DFT results

At the r²SCAN+rVV10 level, a shorted capacitor of wurtzite Al0.67Sc0.33N (0001) between Pt(111) electrodes (8 cation planes thick, ordered alloy with zigzag chains of the rarer cation, fcc Pt strained to fit the film, abrupt single-domain model, polarized from bottom to top, with one N vacancy in the outermost layer at the bottom interface, one per 55 Å², neutral cell, planes counted from the interface that the polarization points away from) (remark: not checked against measurements) shows an average cation Bader charge in cation layer 1 of 2.20 e, an average cation Bader charge in cation layer 2 of 2.23 e, an average cation Bader charge in cation layer 3 of 2.23 e, an average cation Bader charge in cation layer 4 of 2.23 e, an average cation Bader charge in cation layer 5 of 2.23 e and an average cation Bader charge in cation layer 6 of 2.23 e.